Calculated properties

orthorhombic ordered SnS$_{0.75}$Se$_{0.25}$ (Cmmm) by GGA-PBEsol => V/N 24.3 Å³/atom
BiSbS$_{3}$, 2D slab by GGA-PBE (remark: doubtful) => E$_{vac}$ − E$_{CBM}$ 5.33 eV